DFT results

When Mg₂GeO₄(111) covered by MoN(11-20) is calculated with r2SCAN+rVV10, the shortest distance across is 2.03 Å and the interface dipole is -0.97 eV.